HSE06@PBE gives a freestanding sheet of BiSbTe3 in #160 (layer count 2) (remark: doubtful) an IP of 4.9 eV.